Simulation summary

PBEsol ΔSCF on HSE06 geometries gives an O atom (bonded to 2 Al at 1.73 Å and 1 Zn at 1.94 Å; bonded to the added Zn; 3.7 Å into the amorphous Al2O3 from the interface) at Zn on Al's site (charge -1; 5.2 Å into the amorphous Al2O3 from the interface) in a stack of amorphous Al2O3 on amorphous InGaZn4O7 (remark: atoms' shifts narrowly missed their lab check; one small model of the interface) a core-level O 1s binding-energy shift (relative to the mean line inside the amorphous Al2O3 without the defect) of -0.62 eV, an initial-state part of the O 1s shift (relative to the mean line inside the amorphous Al2O3 without the defect) of -0.60 eV and a final-state (screening) part of the O 1s shift (relative to the mean line inside the amorphous Al2O3 without the defect) of -0.02 eV.
PBEsol ΔSCF on HSE06 geometries gives an O atom (bonded to 3 Ga at 1.87 to 2.00 Å and 1 Zn at 2.29 Å; 2.5 Å from the defect's centre; 4.9 Å into the amorphous In3GaZn2O8 from the interface) at an O vacancy with added F (charge +1; 2.8 Å into the amorphous In3GaZn2O8 from the interface) in a stack of amorphous HfO2/amorphous In3GaZn2O8 heterostructure (remark: atoms' shifts narrowly missed their lab check; one small model of the interface) a core-level O 1s binding-energy shift (relative to the mean line inside the amorphous In3GaZn2O8 without the defect) of 1.20 eV, an initial-state part of the O 1s shift (relative to the mean line inside the amorphous In3GaZn2O8 without the defect) of 1.04 eV and a final-state (screening) part of the O 1s shift (relative to the mean line inside the amorphous In3GaZn2O8 without the defect) of 0.16 eV.